Simulation summary

180° domain wall on (010) in ferroelectric orthorhombic Pca2_1 Hf$_{0.5}$Zr$_{0.5}$O$_{2}$ with Pb substituted for Hf at the wall (wall: locally Pbca with tetragonal pattern reversed and polar layers in register, cation order: alternating planes along c, charge: 0, defect position: (0, 0, 0) in nonpolar parent cell, wall area per defect: 53 Å²) was studied in PBEsol on r2SCAN+rVV10 geometries (remark: not checked against measurements), where its defect binding energy at the domain wall, where positive values favor binding equals 0.015 eV and its energy difference between the two domains (absolute value) equals 0.000 eV.
Within r2SCAN+rVV10, substitutional N on the O site at the 90° head-to-tail (011) domain wall of orthorhombic Pca2_1 Hf$_{0.5}$Zr$_{0.5}$O$_{2}$ (a twin that exchanges b and c, by the operation (a,c,b), cations ordered in planes that alternate along a, charge -1, defect at (0.25, 0.75, 0.75) of the non-polar parent's cell, 3-fold O site, one defect per 75 Å² of wall) (remark: not checked against measurements; the periodic cell distorts the wall's potential step; the wall slides freely from some places; uncorrected for its images' field, which can attract the wall) is found to have a defect binding energy at the domain wall, where positive values favor binding of 0.111 eV.